Simulation summary

We ran r²SCAN+rVV10 on wurtzite GaN with Y on 8.33% of the cation sites ((0001) film at +2% biaxial strain, one quasi-random Ga44Y4N48 cell) and found that its effective coordination number of Ga is 4.0, its mean bond length of Ga is 1.970 Å, its effective coordination number of Y is 4.1, its mean bond length of Y is 2.226 Å, its effective coordination number of N is 3.9 and its mean bond length of N is 1.979 Å. When the N_O defect in a-In-Zn-O (In/Zn = 5/1) (at an O site originally bonded to In at 2.04 Å, In at 2.07 Å, In at 2.11 Å) is calculated with HSE06 (relaxed in HSE06) (remark: a learned potential made the glass; not checked against measurements, and a related check on crystals missed; one site in one model), the effective correlation energy U is 0.02 eV. When MoO2Cl2 adsorbed on a full inhibitor layer of (dimethylamino)trimethylsilane (bound by SiMe3(NMe2) + H* → SiC3H9* + C2H7N; 0.7 per nm²) on methylated amorphous SiO2 (a model of SiOCH), with 2.8 Si-CH3 and 1.4 OH per nm² (1.45 nm² cell) is calculated with transition-state theory on optB88-vdW//r²SCAN+rVV10 (remark: not checked against measurements; one patch of a glass that a learned potential made; the slab may have a lower form; with estimated vibrations), the log10 of the rate constant of molecular desorption in s⁻¹ (250 °C) is 11.8 and the log10 of the rate constant of molecular desorption in s⁻¹ (400 °C) is 12.8. We ran harmonic transition-state theory on RPBE//rev-vdW-DF2 on the reaction Ni(C2H4)Cl* → NiCl* + C2H4* on Al/Ni-terminated NiAl(110) (remark: only an estimate, as no saddle converged) and found that its log10 of the forward rate constant in s⁻¹ (200 °C) is 4.5, its log10 of the forward rate constant in s⁻¹ (300 °C) is 6.1, its log10 of the forward rate constant in s⁻¹ (400 °C) is 7.2 and its log10 of the backward rate constant in s⁻¹ (300 °C, per site at unit coverages) is 13.1. We ran RPBE//rev-vdW-DF2 on EtCp + O → cyclo[C(CHCH₃)CHCHCHCH] + OH (all species adsorbed on Ru(101̄1)) (remark: not checked against measurements) and found that its reaction energy (each species adsorbed separately) is 0.08 eV. When the step in which adsorbed H₂O and adsorbed Br react to give adsorbed HBr and adsorbed OH on Mo(321) is calculated with harmonic transition-state theory on r²SCAN+rVV10//rev-vdW-DF2 (remark: the same calculation in rev-vdW-DF2 missed its lab check on barriers), the log10 of the forward rate constant in s⁻¹ (200 °C, per site at unit coverages) is 0.4, the log10 of the forward rate constant in s⁻¹ (300 °C, per site at unit coverages) is 2.4, the log10 of the forward rate constant in s⁻¹ (400 °C, per site at unit coverages) is 3.8 and the log10 of the backward rate constant in s⁻¹ (300 °C, per site at unit coverages) is 11.2. We ran DD-PBE0 on r²SCAN geometries on Co_i in amorphous HfSiO₄ (mean over cells' lowest sites) (remark: not checked against measurements; a learned potential made the glass; an electronic state is unsure; this method may prefer other sites) and found that its transition level above valence band (0/-1) is 5.76 eV. When the etch step *ZrF5 + *O + HF(g) + H2O(g) → *ZrF5-F + *O-H + H2O(g) (HF splitting its H-F bond over ZrF5 and O, with H2O as the proton's relay) on surface-fluorinated monoclinic ZrO₂(1̄11) (F coverage: 18.0 atoms/nm²) (1.33 nm² cell) is calculated with r²SCAN+rVV10 (remark: not checked against measurements; other bonds change too; the product is barely a minimum; the product isn't quite the equation's; the surface is metastable, as it has a lower form), the reaction energy (from the separated reactants to the adsorbed products, before desorption) is -0.90 eV and the desorption energy of the gaseous product is 0.89 eV. When the aqueous [Zn(C₂H₈N₂)(OH)(H₂O)₃]⁺ ion (octahedral, singlet, ligand bound by 2 amine N; ligand, in any protonation state: ethylenediamine) is calculated with B3LYP-D4/C-PCM with 12 explicit outer waters, the mean bond length from Zn to the ligand's amine N is 2.163 Å, the mean bond length from Zn to hydroxide is 2.013 Å, the mean bond length from Zn to water is 2.255 Å, the number of hydrogen bonds donated to the outer waters is 7 and the number of hydrogen bonds accepted from the outer waters is 4. When a Zn atom (bonded to 5 O; to 4 O without the defect; 2.34 Å from the defect) at an O vacancy holding one H (charge -1; as H on metal; the missing O was bonded to 2 In and 2 Zn; nearest metals Zn at 1.8 Å, In at 2.0 Å, Zn at 2.3 Å, In at 2.7 Å and In at 3.7 Å) in amorphous phase of In-Ga-Zn-O with 5:1:6 cation stoichiometry is calculated with r2SCAN (remark: not checked against measurements; a learned potential made the glass; it may ionize in a larger cell; metals trap two of the electrons, and in HSE06 such forms are almost never as stable as charge +1; without the cell's charged background, about 0.2 eV higher per unit of positive charge; with the core hole its sign may differ), the initial-state Zn 1s binding-energy shift (relative to its element's mean in the defect-free film) is 0.08 eV and the initial-state Zn 1s binding-energy shift (relative to the same atom without the defect) is -0.13 eV. When a Ge dangling bond back-bonded to three Ge atoms near the Al₂O₃/Ge(001) interface (0.6 Å into the Ge from interface 2, the lower (001) face of Ge against Al2O3, total charge 0, reaction: Ge• + H2O → Ge-OH + H) is calculated with HISS (remark: one path at one site in one model; the bonds that change differ from those named; the released atom ends up bonded, not free; not checked against measurements), the energy of the initial state relative to the neutral dangling bond alone and H2O in the gas is -0.27 eV and the energy of the transition state relative to the neutral dangling bond alone and H2O in the gas is -0.18 eV. We ran scalar-relativistic r²SCAN on the Mg–Hg pair (neutral atoms, isolated) (lowest electronic state found, classical scattering by the repulsive part of the potential, by centre-of-mass energy) (remark: not checked against measurements) and found that its momentum-transfer cross section (at 100 eV) is 4.05 Å², its momentum-transfer cross section (at 300 eV) is 2.44 Å², its momentum-transfer cross section (at 1000 eV) is 1.25 Å² and its momentum-transfer cross section (at 3000 eV) is 0.623 Å². We ran r²SCAN-D4//PBE0-D3(BJ) on the gas-phase reaction Zn(NEt2)2 + H2S → Zn(NEt2)(SH) + HNEt2 (remark: not checked against measurements; the reactants first form a complex; the barrier from the reactants' complex may be much higher) and found that its activation enthalpy at 298 K (one step, from separated reactants) is -15.0 kJ/mol. We ran r2SCAN on oxygen vacancy (V_O) in amorphous indium gallium zinc oxide with In:Ga:Zn = 1:3:6 (154-atom sample no. 4, Fermi level at the conduction band minimum, against ½O2) (remark: a learned potential made the glass; not checked against measurements; corrected for the glass's own relaxation) and found that its formation energy at the most stable site (charge +2) is 2.49 eV. We ran B3LYP-D4/C-PCM on silicon–hydrogen bond cleavage in Si(OH)₃-H by HF under aqueous conditions (3 further explicit waters, etchant at 1 mol/L, associative path) (remark: this method missed its lab check) and found that its Gibbs energy rise at 25 °C (between the two points that set ωB97M-V's barrier) is 81.3 kJ/mol. When Er on Ga's site in zinc-blende GaAs [F-43m] (neutral, 1e20 defects/cm³) is calculated with HSE06 (partly with r²SCAN force constants) + T-matrix and Boltzmann transport (remark: the same calculation in r2SCAN missed its lab check; from a small supercell, whose images affect the defect strongly), the lattice thermal conductivity at 200 K is 28.8 W/(m K), the lattice thermal conductivity at 400 K is 17.1 W/(m K) and the lattice thermal conductivity at 600 K is 12.2 W/(m K). When the gas-phase ligand exchange Ta(CH3)3Cl2 + AlH3 → TaH(CH3)2Cl2 + AlH2(CH3) is calculated with transition-state theory with Eckart tunneling on CCSD(T)//ωB97X-D3(BJ) (remark: not checked against measurements; one step's saddle wasn't found in DFT; overstated, as the saddle lies below the reactants; its basis overbinds saddles with such heavy atoms, so the barrier is probably too low), the log10 of the rate constant in cm³ molecule⁻¹ s⁻¹ (100 °C, high-pressure limit) is -9.4, the log10 of the rate constant in cm³ molecule⁻¹ s⁻¹ (200 °C, high-pressure limit) is -9.5, the log10 of the rate constant in cm³ molecule⁻¹ s⁻¹ (300 °C, high-pressure limit) is -9.9 and the log10 of the rate constant in cm³ molecule⁻¹ s⁻¹ (400 °C, high-pressure limit) is -10.2. We ran scalar-relativistic r²SCAN on the He–Cu pair (neutral atoms, isolated) (lowest electronic state found, spin-unrestricted) and found that its expectation value of S² (1.2 Å apart) is 0.75, its expectation value of S² (1.3 Å apart) is 0.75, its expectation value of S² (1.4 Å apart) is 0.75, its expectation value of S² (1.5 Å apart) is 0.75, its expectation value of S² (1.6 Å apart) is 0.75 and its expectation value of S² (1.8 Å apart) is 0.75. When the gas-phase reaction Zr(OtBu)4 + NH3 → Zr(NH2)(OtBu)3 + tBuOH is calculated with r²SCAN-D4//PBE0-D3(BJ) (remark: not checked against measurements; the saddle lies below the separated products; the barrier from the reactants' complex may be much higher), the activation enthalpy at 298 K (one step, from separated reactants) is 27.4 kJ/mol. When C on O's site next to Si on Hf's site in monoclinic HfO2 [P21/c] (charge +3, spin 1/2, on the O site with 3 Hf at a mean 2.08 Å, about C1 symmetry, nucleus: Si with 4 O at 1.71 to 1.83 Å and 1 C at 1.84 Å, part of the defect, 1.84 Å from the atom with the most spin) is calculated with PBEsol on HSE06 geometries (remark: the isotropic part lacks core polarization), the isotropic ²⁹Si hyperfine coupling a is -62.0 MHz and the axial ²⁹Si hyperfine coupling b (A∥ = a + 2b) is -5.30 MHz. We ran PBE0-D3(BJ)//ωB97X-D3(BJ) on the gas-phase dissociative electron attachment e⁻ + B(NH2)3 → B(NH2)2⁻ + NH2 (remark: not checked against measurements) and found that its thermochemical threshold energy at 0 K is 5.29 eV. We ran a collision-limit estimate on CCSD(T)//PBE0-D3(BJ) on the gas-phase reaction Lu(OH)3 → Lu(OH)2 + OH (remark: not checked against measurements) and found that its log10 of an upper bound on the high-pressure rate constant in s⁻¹ (200 °C) is -37.6, its log10 of an upper bound on the high-pressure rate constant in s⁻¹ (300 °C) is -28.0 and its log10 of an upper bound on the high-pressure rate constant in s⁻¹ (400 °C) is -21.2. When a surface Al atom (bonded to 4 O and 2 F; 2.7 Å below the surface's top heavy atom) of a-Al₂O₃ (7.2 F/nm²) is calculated with PBEsol ΔSCF on r²SCAN+rVV10 geometries (remark: its lab check passed, but had no case like this; one small patch, and a learned potential made the glass; the surface is metastable, as it has a lower form), the core-level Al 2p3/2 binding-energy shift (relative to the substrate's own line) is 0.71 eV. When cyclo[CCH(O)CH₂CH₂CHCHCH₂CH₂]_ads → cyclo[CCH(O)CH₂CH₂CCHCH₂CH₂]_ads + H_ads at the iridium (111) surface is calculated with r²SCAN+rVV10//rev-vdW-DF2 (remark: not checked against measurements), the reaction energy (each species adsorbed separately) is -0.56 eV. We ran rev-vdW-DF2 on the reaction Ni(CH2CHCH2)2(g) + 2 SiH3CH3(g) → NiSi2(s) + 2 CH3CHCH2(g) + H2(g) + 2 CH4(g) (remark: this method missed its lab check, putting depositions too far uphill) and found that its electronic reaction energy is -3.57 eV, its reaction free energy with each gas at 1 bar (200 °C) is -4.49 eV, its reaction free energy with each gas at 1 bar (300 °C) is -4.72 eV and its reaction free energy with each gas at 1 bar (400 °C) is -4.95 eV. When the reaction O-H* + RuO4 → O-RuO3(OH)* on amorphous TiO2 with 4.1 OH per nm² (1.46 nm² cell) is calculated with ωB97M-V//r²SCAN+rVV10 (remark: not checked against measurements; its electronic state is in doubt; one patch of a glass that a learned potential made), the reaction energy (from the separated reactants to the adsorbed products) is 0.37 eV. When the [In(C₄H₁₃N₃)(H₂O)₃]³⁺ complex in water (distorted octahedral, singlet, ligand bound by 3 amine N; ligand, in any protonation state: diethylenetriamine) is calculated with ωB97M-V/SMD//B3LYP-D4 with no outer waters, the intrinsic atomic orbital charge on In is 1.59 e, the intrinsic atomic orbital charge on the diethylenetriamine ligand is 0.84 e, the mean intrinsic atomic orbital charge per water ligand is 0.19 e and the intrinsic atomic orbital charge on the most positive H is 0.447 e. When one N atom replacing one O atom in amorphous In-Ga-Zn oxide (In:Ga:Zn atomic ratio 3:1:1) (charge +1, as N bonded to an O, with O bonded to In at 2.20 Å, In at 2.34 Å, and N bonded to Zn at 1.90 Å, Zn at 1.99 Å, In at 2.20 Å) is calculated with r2SCAN (remark: a learned potential made the glass), the O-N bond length is 1.526 Å, the highest harmonic wavenumber of the defect's atoms, with the host held is 727 cm-1, the Bader charge of that O is -0.90 e and the Bader charge of that N is -0.86 e. We ran ωB97X-D3(BJ) on gaseous Fe(CO)⁻ (quartet, anion of: carbonyliron) and found that its Hirshfeld charge on the Fe atom is -0.60 e, its Hirshfeld charge on the carbonyl ligand is -0.40 e, its Hirshfeld spin population on the Fe atom is 3.46 and its Hirshfeld spin population on the carbonyl ligand is -0.46. We ran optB88-vdW on rev-vdW-DF2 geometries on an ordered monolayer of the alkyne C14H26 (R-C≡CH → RCC* + ½ H2, R = dodecyl) on bare (110)-oriented tungsten surface (3.54 molecules per nm², 1 per cell) (remark: not checked against measurements) and found that its reaction energy per molecule (from the uncoated surface and the gas, negative if favourable) is -4.97 eV. When the removal of one surface atom as SiF4(g) on H-terminated Si(110) surface, one H atop each top Si atom, after F substitution of 9.6 H nm⁻² (1.25 nm² cell) is calculated with r²SCAN+rVV10 (remark: not checked against measurements; an upper bound), the removal energy (at the easiest site found, with any ligands taken from the surface) is 3.00 eV. When anatase TiO₂ co-doped with 2 V on Ti and 2 N on O sites per 8 formula units (lowest arrangement found, stress-free, space group P21, the ideal anatase cell's axes a ≤ b) is calculated with PBEsol (remark: not checked against measurements), the lattice constant a is 3.792 Å, the lattice constant b is 3.792 Å, the lattice constant c is 9.359 Å, the volume per formula unit is 33.64 Å³ and the largest deviation of a cell angle from 90° is 0.2 degrees.